r2SCAN meta-GGA predicts that an O atom (bonded to 2 Ga and 1 Zn; 2.87 Å from the defect) at an O vacancy holding one H (charge -1; as H on metal; the missing O was bonded to 1 In and 2 Ga; nearest metals Ga at 1.6 Å, In at 2.3 Å, Ga at 2.6 Å, Zn at 3.5 Å and Ga at 3.5 Å) in amorphous InGaZnO4 with a low mass density of 5.53 g cm⁻³ (remark: not checked against measurements; a learned potential made the glass; metals trap two of the electrons, and in HSE06 such forms are almost never as stable as charge +1; includes a lasting rearrangement of the glass; without the cell's charged background, about 0.2 eV higher per unit of positive charge; with the core hole its sign may differ) has an O 1s binding energy shift in the initial-state approximation, relative to the O mean in the pristine film of 0.30 eV and an initial-state O 1s core-level binding energy shift relative to the same atom in the defect-free structure of 0.00 eV.